| formula | symmetry | system | theory | E_vac − E_CBM [eV] |
|---|---|---|---|---|
| CaB2C2 | I4/mcm, tetragonal | (100)-oriented surface, film thickness 10.7 Å | HSE12 | 3.48 |